Simulation summary

Crystal; Space group; System; Method; Remark; Result; experiment
MgZn₅O₆; P-3m1; -; MACE-MPA-0 (machine-learned potential); -; bulk modulus B 175 GPa; -
Sc₂GaAl₃N₆; Cm; V_Sc× (site 1 of 2), 36-atom cell, from the pure elements; GGA-PBE; doubtful: it includes the strain energy of another functional's geometry; E_form 9.6 eV; -
wurtzite CdS; P63mc; Au substituting for Cd, 1 in 18; r2SCANh; -; "calculated widest DOS gap near the Fermi level E_F 1.253 eV; calculated electronic gap between occupied and empty levels 0.413 eV; net magnetic moment of the simulation cell (spin only) 1 Bohr magnetons; largest on-site spin moment 0.264 Bohr magnetons"; undoped CdS (P63mc): band gap = 2.4 eV (295 K)
NbTa₂O₆ (10-10); P-3m1; 12.6 Å film; GGA-PBE; -; DOS within ~0.2 eV of E_F 0.293 states/eV per atom; -